DFT results

According to r2SCAN meta-GGA, Li9Zn7N8 [No. 216] has a bulk modulus B of 121 GPa.
According to HSE06 hybrid DFT, Ru2HfGe [Fm-3m] has a ΔHf of -0.90 eV atom⁻¹.
At the r²SCAN+rVV10 level, CsAcTe2 [No. 194] shows an average volume per atom of 45.6 A^3/atom.
At the r2SCAN meta-GGA level, a (10-13)-oriented B5O3N3 surface [No. 189] shows a surface formation energy of 1.55 J/m^2.
At the r²SCAN+rVV10 level, Y4PoTe5 [No. 43] shows a bulk modulus B of 35 GPa.
At the HSE06 hybrid DFT level, monoclinic HfMo2O8 [No. 15] shows a calculated band gap of 4.44 eV.
According to r2SCAN meta-GGA, the (001) surface of Zr4N2H [C2/m] has a workfunction of 3.55 eV.
At the r²SCAN+rVV10 level, Ag2S5 [No. 5] shows a calculated band gap of 0.80 eV.